DFT results

PBEsol+SOC gives HfPtTe₄ (#10) a calculated band gap of 0.00 eV.
BEEF-vdW predicts that Ni₅Cu₂Au₂ (#71) (biaxial ε_∥ = +2%, (001) plane) has a calculated band gap of 0.00 eV.